DFT results

According to GGA-PBE, the (110) surface of TiNbRu2 (P4/mmm) (4.3 Å film) (remark: doubtful: it includes the strain energy of another functional's geometry) has a surface energy of 2.1 J/m^2.
According to WC, the Co₂NiCu(100) surface (#139) (6.9 Å slab) (remark: doubtful: it includes the strain energy of another functional's geometry) has a surface energy of 2.5 J/m^2.